crystal	symmetry	method	bulk modulus [GPa]
Fe$_{2}$Co$_{3}$Zn	P$\bar{3}$m1	MACE-MPA-0 (machine-learned potential)	197
ZrRuCoAl	F-43m	PBEsol	195
NiAu$_{8}$	I4/mmm	EAM (force field)	168
Mg3Y3CuSi2	P-62m	r2SCAN	74